DFT results

monoclinic Sc₆Bi₃Sb₂Te (space group #12); r2SCAN+rVV10; per-atom electron population of the occupied Te(5p) states: 4.7; tellurium 5p band centre (filled states only, Fermi level at zero): -4.30 eV